## WPtTe₄ (space group P2₁/m, No. 11)
DFT-LDA results
DOS within ~0.4 eV of E_F: 0.443 states/eV per atom

## RuRh (space group R3̄m, No. 166), neutral O in an interstitial position (Oᵢ), 32-atom cell
GGA-PBE results
DOS within ~0.4 eV of E_F: 1.095 states/eV per atom

## W₂Mo₂SeTe₇ (space group Pm, No. 6)
r2SCAN+SOC results
DOS within ~0.4 eV of E_F: 0.249 states/eV per atom

## palladium diselenide (PdSe₂) (space group Pa3̄, No. 205), As replacing Se (AsSe), 1 in 16
GGA-PBE results
DOS within ~0.4 eV of E_F: 0.555 states/eV per atom

## Ta₃Al₅ (space group Pmmm, No. 47), neutral vacant Ta site (VTa) (next to 10 Al and 2 Ta), 32-atom cell
GGA-PBEsol results
DOS within ~0.4 eV of E_F: 0.458 states/eV per atom

## In₂Te₂S (space group Cm, No. 8), Sn replacing In (SnIn) (next to 1 S and 3 Te), 1 in 12
DFT-LDA results
DOS within ~0.4 eV of E_F: 0.221 states/eV per atom

## silver aluminum telluride (AgAlTe₂) (space group R3̄m, No. 166)
DFT-LDA results
DOS within ~0.4 eV of E_F: 0.315 states/eV per atom

## Ta₉FeCoS₆ (space group P6̄, No. 174)
r2SCAN meta-GGA results
remark: doubtful
DOS within ~0.4 eV of E_F: 0.489 states/eV per atom